Simulation summary

formula  space group  case  method  result
BiVTe4  P-6m2  -  PBE+D3(BJ)  density of states within about 0.2 eV of the Fermi level 0.578 states/eV per atom; spin polarisation near the Fermi level -26.11 %; largest spin moment on one atom 0.816 μB
Nb3CO2  P-3m1  -  r²SCAN  density of states within about 0.2 eV of the Fermi level 0.354 states/eV per atom
CaNi2Si2  I4/mmm  under 6 GPa  GGA-PBE  density of states within about 0.2 eV of the Fermi level 0.593 states/eV per atom
TiSi  Pm-3m  under 1.5 GPa  GGA-PBEsol  density of states within about 0.2 eV of the Fermi level 1.515 states/eV per atom; mean Fermi velocity 2.603 10⁵ m/s